Within r2SCAN+rVV10, a Si atom (bonded to 4 F, and to O of the surface) of intact adsorbed SiF4 on bare monoclinic ZrO2(-111) (coverage 0.75 per nm²) (remark: at best metastable, as a reacted form is lower) is found to have a d<sub>min</sub>(Si–F) of 1.58 Å, a max. Si-F bond distance of 1.80 Å, a Si–O bond length to the surface of 1.64 Å and a vertical offset Δz from the highest non-H atom of the pre-adsorption surface of 1.3 Å.